Simulation summary

Calculations on a neutral V_{Cd} center in MgCd₂ZnS₂O₂ in Amm2, #38 (calculated in a cell of 32 atoms) with PW91 yield a total spin magnetic moment of the cell of 2 μ_B and a maximum local spin moment of 0.355 μ_B.
With PW91, we obtain for the (110) facet of L10 TiGa (film thickness 9.8 Å) (remark: doubtful: it includes the strain energy of another functional's geometry) a γ_surf of 1.35 J/m^2.